DFT results

Task: estimate the r2SCAN+rVV10 result for the reaction Ge-Se + H2 → Ge-H + H-Se of one molecule with one Ge-Se bond in amorphous GeSe (at one 2.52 Å bond picked as typical, with the attacked Ge bonded to 3 Se, and the leaving Se to 2 Ge at an angle of 109° to the bond) (remark: a learned potential made the glass; the attacked bond doesn't fully break; includes a lasting rearrangement of the glass).
Answer: transition-state ΔZPE with respect to the free molecule and the bare glass 0.04 eV and zero-point energy correction to the reaction energy (relative to the free gas and the empty glass) 0.11 eV

Task: estimate the r2SCAN+rVV10 result for an F atom (in CF2; bonded to C; one of 2 alike) of reacted CF2 (inserted into a surface Si-O bond) on a-SiO2 with F coverage of 4.1 nm⁻² (surface coverage 0.69 nm⁻²) (remark: one small patch, and a learned potential made the glass; the surface is metastable, as it has a lower form; other products may be lower).
Answer: d(F–C) 1.37 Å and height along the surface normal, measured from the adsorbate-free slab's topmost heavy atom -1.5 Å

Q: What does r2SCAN+rVV10//rev-vdW-DF2 give for the dissociation of adsorbed (CH3)3CNH2 into adsorbed (CH3)3CNH and H on N(CH3)2-precovered Mo(110) (3.6 N(CH3)2 per nm²) (cell cross-section 1.12 nm^2) (remark: the same calculation in rev-vdW-DF2 missed its lab check on clean surfaces' barriers; the layer rearranges into a higher form than its reference, and a lower one may exist)?
A: The ETS − EIS, with the adsorbed reactant as initial state is 0.77 eV, the TS energy vs. gas-phase reactant is 0.47 eV and the change in transition-state energy from the clean surface, with both energies relative to the gas is 1.28 eV.

Q: What does r2SCAN ΔSCF on r2SCAN+rVV10 geometries give for a surface Ni atom (bonded to 9 Ni, and to C of the adsorbate; 0.1 Å above the adsorbate-free surface's top heavy atom; one of 6 alike) beside reacted Mo(CO)6 (split into C5MoO5 (on Ni) and CO (on Ni)) on bare Ni(111) surface (surface coverage 1.20 nm⁻²) (remark: its lab check passed, but had no case like this; its calibration, in a metal, may not carry over; other products may be lower; about the mean of a spin-split line)?
A: The Ni 2p3/2 BE (vs. EF, one-point calibration to experiment) is 852.21 eV.

Task: estimate the rev-vdW-DF2 result for the dissociation step *CCH2CHCCCHCHC → *CCH2CHCC + *CHCHC on the (100) facet of Ir (remark: not checked against measurements).
Answer: reaction energy with each species adsorbed separately 0.36 eV

Q: What does optB88-vdW//rev-vdW-DF2 give for C2H2(ads) → CHC(ads) + H(ads) on Al-terminated Ni2Al3(10-11) (remark: not checked against measurements)?
A: The reaction energy with each species adsorbed separately is 0.65 eV.

Task: estimate the PBE0-D3(BJ)/SMD//B3LYP-D4 with no outer waters result for the aqueous conversion of [Zn(C6H8N3O2)(H2O)3]⁺ (octahedral, singlet, ligand bound by 1 amine N, 1 carboxyl O and 1 ring N, protonated at ring N) to [Zn(C6H8N3O2)(H2O)]⁺ (tetrahedral, singlet, ligand bound by 1 amine N, 1 carboxyl O and 1 ring N, protonated at ring N) (balanced by liquid water; ligand, in any protonation state: L-histidinate) (remark: not checked against measurements).
Answer: standard Gibbs energy change at 25 °C 12.0 kJ/mol

Task: estimate the HSE06 result for Al on Si's site next to a vacancy of O in HfSiO4 (space group I41/amd) (charge 0, spin 1/2, about Cs symmetry, nucleus: O with 1 Al at 1.72 Å and 2 Hf at 2.04 to 2.20 Å, 1.72 Å from the atom with the most spin, mean of 2 alike).
Answer: PAW-sphere p spin population of the atom 0.017 electrons

Task: estimate the r2SCAN+rVV10 result for a C atom (bonded to H, O and 2 C) of intact adsorbed AlMe2(OiPr) on β-Si3N4(0001) with 6.0 OH and 6.0 NH per nm² (coverage 0.67 per nm²) (remark: the surface is metastable, as it has a lower form).
Answer: d(C–H) 1.10 Å, d(C–O) 1.45 Å, r(C-C) 1.52 Å and height along the surface normal, measured from the adsorbate-free slab's topmost heavy atom 2.6 Å

Task: estimate the r2SCAN result for an O atom (bonded to 2 In and 1 Zn; 3.06 Å from the defect) at an O vacancy (charge +2; the missing O was bonded to 2 In and 1 Zn; nearest metals Zn at 2.2 Å, In at 2.6 Å, In at 2.6 Å, Zn at 2.9 Å and In at 3.1 Å) in amorphous indium gallium zinc oxide with an atomic ratio of In:Ga:Zn = 3:1:2 (remark: not checked against measurements; a learned potential made the glass; without the cell's charged background, about 0.2 eV higher per unit of positive charge; with the core hole its sign may differ).
Answer: initial-state contribution to the O 1s binding energy shift from the average over O atoms in the defect-free film -0.03 eV and O 1s BE shift (initial state only, same atom, defective minus pristine) 0.48 eV

Q: What does r2SCAN ΔSCF on r2SCAN+rVV10 geometries give for a Si atom (bonded to 2 H and 2 Cl) of intact adsorbed SiH2Cl2 on clean anatase TiO2(101) (surface coverage 0.86 nm⁻²) (remark: not checked against measurements; at best metastable, as a reacted form is lower)?
A: The Si 2p3/2 XPS chemical shift vs. Si bonded to 2 H and 2 Cl in SiH2Cl2 vapor is -0.47 eV, the initial-state term of the Si 2p3/2 BE shift against Si with bonds to 2 H and 2 Cl in SiH2Cl2 vapour is 0.75 eV and the electronic relaxation component of the Si 2p3/2 core-electron binding energy (CEBE) shift from Si coordinated by 2 H and 2 Cl in gas-phase SiH2Cl2 is -1.22 eV.

Task: estimate the r2SCAN result for an O atom (bonded to 1 In and 3 Zn; 2.63 Å from the defect) at interstitial H (charge +1; as a hydroxyl; nearest metals Zn at 2.4 Å, Zn at 2.5 Å, Zn at 2.6 Å, Zn at 2.7 Å and In at 2.7 Å) in amorphous In-Zn oxide (In:Zn = 1:2) (remark: such values missed their lab check; a learned potential made the glass).
Answer: nuclear quadrupole coupling constant C_Q of ¹⁷O 5.02 MHz and asymmetry ηQ of the quadrupole coupling tensor 0.32